Calculated properties

Compound	System	Method	Remark	Result
Si substituting for Hf at the 180° domain wall on (010) in ferroelectric orthorhombic (Pca2_1) Hf0.5Zr0.5O2	with the tetragonal pattern reversed and the polar layers in register, which is locally Pbca, cations ordered in planes that alternate along c, at +1% biaxial strain across the polar axis, charge 0, defect at (0, 0, 0) of the non-polar parent's cell, one defect per 53 Å² of wall	r2SCAN+rVV10	-	shortest bond of Si (at its best place at the wall) 1.67 Å; Bader charge of Si (at its best place at the wall) 3.30 e; shortest bond of Si (in its preferred domain) 1.67 Å; Bader charge of Si (in its preferred domain) 3.30 e
clean (-111)-oriented monoclinic ZrO2 surface	Ti atom (in I3Ti; bonded to 3 I, and to 2 O of the surface) of reacted TiI4 (split into I3Ti (on O and Zr) and I (on Zr)), coverage 0.75 per nm²	HSE06 ΔSCF on r2SCAN+rVV10 geometries	not checked against measurements; other products may be lower; less sure, as electrons probably drifted into a level that the hole pulls down; less sure for a transition metal in a compound	core-level Ti 2p3/2 binding-energy shift (relative to Ti bonded to 4 I in gaseous titanium tetraiodide) -0.87 eV